Simulation summary

Formula & Space group & Case & Method & Result \\
\hline
Zn$_2$CdMgS$_4$ & #156 & (11$\bar{2}$0) surface, 9.8 Å thin film & HSE06 & calculated min. direct gap 3.574 eV \\
NiCoSi$_2$ & #4 & (001) surface, 4.5 Å thin film & SevenNet-0 (machine-learned potential) & surface formation energy 1.04 J m⁻² \\